Computed values

[ωB97M-V//ωB97X-D3(BJ)] gas-phase dissociation AlH2(SiMe3)⁻ → AlH(SiMe3)⁻ + H (remark: not checked against measurements): D(0 K) = 2.79 eV